Crystal & System & Theory & Remark & Stable charge state (EF at VBM of monoclinic HfO2) [e] & Stable charge state for a Fermi level at the conduction band bottom of monoclinic HfO2 [e] \\
\hline
interstitial-type H defect near the interface of a monoclinic HfO2(001) layer on non-crystalline SiO2 & amorphous SiO2 layer, 0.5 Å away from interface 2, bonded to 1 oxygen when the charge is +1 and to 2 hafnium when it is -1 & HISS & one site in one model; shallow levels aren't counted & 1 & -1 \\